Simulation summary

Task: estimate the r2SCAN+rVV10 result for CsCl-type LiHg.
Answer: ω_p,mid/ω_p,max (principal values) 1, solar absorption efficiency of a flat surface 19 % and luminous transmittance in daylight (10 nm film) 23 %

Q: What does r2SCAN+rVV10 give for tetragonal RuPt₂ (P4/nmm)?
A: The ω_p,mid/ω_p,max (principal values) is 1, the solar absorption efficiency of a flat surface is 19 %, the luminous transmittance in daylight (10 nm film) is 12 %, the plasmonic figure of merit −ε′/ε″ at 633 nm is 1.08, the R at 633 nm is 80 % and the 633 nm reflectivity contrast between light polarizations is 4 points.

Task: estimate the r²SCAN result for hexagonal LaMgPt (P-62m).
Answer: ω_p,mid/ω_p,max (principal values) 0.72, solar absorption efficiency of a flat surface 39 %, luminous transmittance in daylight (10 nm film) 34 %, plasmonic figure of merit −ε′/ε″ at 633 nm 0.46, R at 633 nm 62 % and 633 nm reflectivity contrast between light polarizations 2 points

Q: What does r2SCAN+rVV10 give for rhombohedral In₃Se₄ (R-3m)?
A: The ω_p,mid/ω_p,max (principal values) is 1, the solar absorption efficiency of a flat surface is 62 %, the luminous transmittance in daylight (10 nm film) is 60 %, the plasmonic figure of merit −ε′/ε″ at 633 nm is 0.00, the R at 633 nm is 25 % and the 633 nm reflectivity contrast between light polarizations is 5 points.

Task: estimate the r²SCAN result for orthorhombic Ca₃Ni₂Ga₃ (Cmcm).
Answer: ω_p,mid/ω_p,max (principal values) 0.57, solar absorption efficiency of a flat surface 36 %, luminous transmittance in daylight (10 nm film) 33 %, plasmonic figure of merit −ε′/ε″ at 633 nm 0.37, R at 633 nm 59 % and 633 nm reflectivity contrast between light polarizations 18 points

Task: estimate the r²SCAN result for B2 W₀.₅Mo₀.₅.
Answer: ω_p,mid/ω_p,max (principal values) 1, solar absorption efficiency of a flat surface 36 %, luminous transmittance in daylight (10 nm film) 18 %, plasmonic figure of merit −ε′/ε″ at 633 nm 0.00, R at 633 nm 55 % and 633 nm reflectivity contrast between light polarizations 0 points

Q: What does r²SCAN give for Ag2CdGeO4 (I-4) (remark: only rough, in a semimetal)?
A: The ω_p,mid/ω_p,max (principal values) is 1.

Q: What does r²SCAN give for PtAuGa4 (P4/mmm)?
A: The ω_p,mid/ω_p,max (principal values) is 1, the solar absorption efficiency of a flat surface is 26 %, the luminous transmittance in daylight (10 nm film) is 38 %, the plasmonic figure of merit −ε′/ε″ at 633 nm is 1.18, the R at 633 nm is 72 % and the 633 nm reflectivity contrast between light polarizations is 1 points.

Q: What does r²SCAN give for rhombohedral LaCuO₃ (R-3c)?
A: The ω_p,mid/ω_p,max (principal values) is 0.98, the solar absorption efficiency of a flat surface is 49 %, the luminous transmittance in daylight (10 nm film) is 65 %, the plasmonic figure of merit −ε′/ε″ at 633 nm is 0.59, the R at 633 nm is 48 % and the 633 nm reflectivity contrast between light polarizations is 3 points.

Task: estimate the r²SCAN result for trigonal ScTi₂N₃ (P-3m1).
Answer: ω_p,mid/ω_p,max (principal values) 1, solar absorption efficiency of a flat surface 37 %, luminous transmittance in daylight (10 nm film) 74 %, plasmonic figure of merit −ε′/ε″ at 633 nm 1.71, R at 633 nm 71 % and 633 nm reflectivity contrast between light polarizations 2 points

Q: What does r²SCAN give for orthorhombic LiIn₂ (Immm)?
A: The ω_p,mid/ω_p,max (principal values) is 0.80, the solar absorption efficiency of a flat surface is 28 %, the luminous transmittance in daylight (10 nm film) is 12 %, the plasmonic figure of merit −ε′/ε″ at 633 nm is 0.00, the R at 633 nm is 65 % and the 633 nm reflectivity contrast between light polarizations is 22 points.

Task: estimate the r²SCAN result for tetragonal Zr₂SiAsSe₂ (P-4m2).
Answer: ω_p,mid/ω_p,max (principal values) 1, solar absorption efficiency of a flat surface 53 %, luminous transmittance in daylight (10 nm film) 30 %, plasmonic figure of merit −ε′/ε″ at 633 nm 0.00, R at 633 nm 42 % and 633 nm reflectivity contrast between light polarizations 1 points

Task: estimate the r²SCAN result for Ti2GaO (P63/mmc).
Answer: ω_p,mid/ω_p,max (principal values) 0.75, solar absorption efficiency of a flat surface 43 %, luminous transmittance in daylight (10 nm film) 21 %, plasmonic figure of merit −ε′/ε″ at 633 nm 0.15, R at 633 nm 62 % and 633 nm reflectivity contrast between light polarizations 16 points

Q: What does r²SCAN give for cubic Ca₃FeSb (Pm-3m)?
A: The ω_p,mid/ω_p,max (principal values) is 1, the solar absorption efficiency of a flat surface is 50 %, the luminous transmittance in daylight (10 nm film) is 26 %, the plasmonic figure of merit −ε′/ε″ at 555 nm is 0.05, the R at 555 nm is 52 % and the 555 nm reflectivity contrast between light polarizations is 0 points.

Task: estimate the r²SCAN result for hexagonal Mg₄HgSiB₄ (P-6m2).
Answer: ω_p,mid/ω_p,max (principal values) 1, solar absorption efficiency of a flat surface 30 %, luminous transmittance in daylight (10 nm film) 36 %, plasmonic figure of merit −ε′/ε″ at 633 nm 1.09, R at 633 nm 68 % and 633 nm reflectivity contrast between light polarizations 41 points

Task: estimate the r²SCAN result for tetragonal BaTiSb (P4/nmm) (remark: only rough, in a semimetal).
Answer: ω_p,mid/ω_p,max (principal values) 1

Task: estimate the r²SCAN result for La4ON2 (R-3m).
Answer: ω_p,mid/ω_p,max (principal values) 1, solar absorption efficiency of a flat surface 47 %, luminous transmittance in daylight (10 nm film) 72 %, plasmonic figure of merit −ε′/ε″ at 633 nm 0.75, R at 633 nm 53 % and 633 nm reflectivity contrast between light polarizations 2 points

Task: estimate the r²SCAN result for hexagonal Li₂MgB₃ (P6₃/mmc).
Answer: ω_p,mid/ω_p,max (principal values) 0.30, solar absorption efficiency of a flat surface 48 %, luminous transmittance in daylight (10 nm film) 77 %, plasmonic figure of merit −ε′/ε″ at 633 nm 5.13, R at 633 nm 38 % and 633 nm reflectivity contrast between light polarizations 89 points

Task: estimate the r²SCAN result for rhombohedral Pd₂Pb₅Te₂ (R-3m).
Answer: ω_p,mid/ω_p,max (principal values) 0.98, solar absorption efficiency of a flat surface 30 %, luminous transmittance in daylight (10 nm film) 24 %, plasmonic figure of merit −ε′/ε″ at 250 nm 0.76, R at 250 nm 49 % and 250 nm reflectivity contrast between light polarizations 2 points

Q: What does r²SCAN give for VB4 (Pnnm)?
A: The ω_p,mid/ω_p,max (principal values) is 0.75, the solar absorption efficiency of a flat surface is 48 %, the luminous transmittance in daylight (10 nm film) is 24 %, the plasmonic figure of merit −ε′/ε″ at 350 nm is 0.00, the R at 350 nm is 41 % and the 350 nm reflectivity contrast between light polarizations is 19 points.

Task: estimate the r²SCAN result for cubic Li₂PdSn (F-43m).
Answer: ω_p,mid/ω_p,max (principal values) 1, solar absorption efficiency of a flat surface 20 %, luminous transmittance in daylight (10 nm film) 73 %, plasmonic figure of merit −ε′/ε″ at 633 nm 5.65, R at 633 nm 91 % and 633 nm reflectivity contrast between light polarizations 0 points

Q: What does r²SCAN give for cubic Sr₂TiMoO₆ (Fm-3m)?
A: The ω_p,mid/ω_p,max (principal values) is 1, the solar absorption efficiency of a flat surface is 63 %, the luminous transmittance in daylight (200 nm film) is 17 %, the plasmonic figure of merit −ε′/ε″ at 555 nm is 0.00 and the R at 555 nm is 5 %.

Q: What does r²SCAN give for MgPtSn (P-62m)?
A: The ω_p,mid/ω_p,max (principal values) is 0.82, the solar absorption efficiency of a flat surface is 34 %, the luminous transmittance in daylight (10 nm film) is 30 %, the plasmonic figure of merit −ε′/ε″ at 633 nm is 0.59, the R at 633 nm is 67 % and the 633 nm reflectivity contrast between light polarizations is 7 points.

Task: estimate the r²SCAN result for cubic Li₄YMg₁₂Al₁₂ (I-43m).
Answer: ω_p,mid/ω_p,max (principal values) 1, solar absorption efficiency of a flat surface 28 %, luminous transmittance in daylight (10 nm film) 12 %, plasmonic figure of merit −ε′/ε″ at 250 nm 2.99, R at 250 nm 80 % and 250 nm reflectivity contrast between light polarizations 0 points

Task: estimate the r²SCAN result for cubic TaVRe₂ (Fm-3m).
Answer: ω_p,mid/ω_p,max (principal values) 1, solar absorption efficiency of a flat surface 37 %, luminous transmittance in daylight (10 nm film) 19 %, plasmonic figure of merit −ε′/ε″ at 633 nm 0.00, R at 633 nm 55 % and 633 nm reflectivity contrast between light polarizations 0 points

Task: estimate the r²SCAN result for hexagonal Sn₃TaSe₂ (P6₃/mmc).
Answer: ω_p,mid/ω_p,max (principal values) 1, solar absorption efficiency of a flat surface 29 %, luminous transmittance in daylight (10 nm film) 22 %, plasmonic figure of merit −ε′/ε″ at 633 nm 0.36, R at 633 nm 75 % and 633 nm reflectivity contrast between light polarizations 18 points

Q: What does r²SCAN give for LiGa2 (P6222)?
A: The ω_p,mid/ω_p,max (principal values) is 0.83, the solar absorption efficiency of a flat surface is 22 %, the luminous transmittance in daylight (10 nm film) is 10 %, the plasmonic figure of merit −ε′/ε″ at 300 nm is 2.12, the R at 300 nm is 79 % and the 300 nm reflectivity contrast between light polarizations is 3 points.

Task: estimate the r²SCAN result for cubic HoIn (Pm-3m).
Answer: ω_p,mid/ω_p,max (principal values) 1, solar absorption efficiency of a flat surface 39 %, luminous transmittance in daylight (10 nm film) 18 %, plasmonic figure of merit −ε′/ε″ at 633 nm 0.17, R at 633 nm 61 % and 633 nm reflectivity contrast between light polarizations 0 points

Task: estimate the r²SCAN result for orthorhombic Ti₃MoC₃ (Cmcm).
Answer: ω_p,mid/ω_p,max (principal values) 0.85, solar absorption efficiency of a flat surface 46 %, luminous transmittance in daylight (10 nm film) 25 %, plasmonic figure of merit −ε′/ε″ at 633 nm 0.00, R at 633 nm 49 % and 633 nm reflectivity contrast between light polarizations 5 points

Q: What does r²SCAN give for orthorhombic GaAl₆ (Pbcm)?
A: The ω_p,mid/ω_p,max (principal values) is 0.88, the solar absorption efficiency of a flat surface is 10 %, the luminous transmittance in daylight (10 nm film) is 8 %, the plasmonic figure of merit −ε′/ε″ at 633 nm is 2.21, the R at 633 nm is 90 % and the 633 nm reflectivity contrast between light polarizations is 4 points.

Q: What does r²SCAN give for LaY3BiTe3 (Pm-3m)?
A: The ω_p,mid/ω_p,max (principal values) is 1, the solar absorption efficiency of a flat surface is 56 %, the luminous transmittance in daylight (10 nm film) is 62 %, the plasmonic figure of merit −ε′/ε″ at 633 nm is 0.00, the R at 633 nm is 20 % and the 633 nm reflectivity contrast between light polarizations is 0 points.

Q: What does r²SCAN give for rhombohedral Cr₃SnS₈ (R-3m)?
A: The ω_p,mid/ω_p,max (principal values) is 1, the solar absorption efficiency of a flat surface is 67 %, the luminous transmittance in daylight (10 nm film) is 62 %, the plasmonic figure of merit −ε′/ε″ at 633 nm is 0.00, the R at 633 nm is 25 % and the 633 nm reflectivity contrast between light polarizations is 0 points.